formula	system	theory	remark	result
2H-phase MoTe<sub>2</sub> (P63/mmc) with 4.17% Ti-for-Mo substitution (dopant concentration 5.4×10²⁰ cm⁻³)	bulk, supercell with neutral dopants, fixed undoped r2SCAN+rVV10 lattice, Wyckoff site symmetry mm2, spin-orbit coupling omitted	LAK on r²SCAN+rVV10 geometries	not checked against measurements; another form is close in energy, and other methods may prefer it	shift on doping of the fourth-lowest level into which the valence band edge splits (minority spin) 0.323 eV; spectral weight of the fourth-lowest level into which the valence band edge splits (minority spin) 43 %
Fd-3m germanium host with oxygen impurities at 3.12% occupancy of the Ge site (1.4×10²¹ cm⁻³)	periodic array of neutral dopants, at the undoped r2SCAN lattice, site symmetry mm2, no spin-orbit coupling, conduction band edge taken at L	HSE06 on r²SCAN geometries	not checked against measurements; the host is distorted throughout the cell; another form is close in energy, and other methods may prefer it; its carriers are neither clearly free nor bound; the valence band edge is ill-defined	shift on doping of the fourth-lowest level into which the valence band edge splits 0.879 eV; spectral weight of the fourth-lowest level into which the valence band edge splits 17 %
Zn<sub>2</sub>SnO<sub>4</sub> (P<sub>4122</sub>) doped with 1.5×10^21 cm^-3 Ta on Zn sites (6.25% substitution)	periodic neutral impurity centers of point group 1, first coordination shell of 6 O, pristine r2SCAN lattice vectors, non-SOC calculation	r2SCAN	not checked against measurements; its carriers are neither clearly free nor bound	shift on doping of the fourth-lowest level into which the valence band edge splits (majority spin) 0.000 eV; spectral weight of the fourth-lowest level into which the valence band edge splits (majority spin) 32 %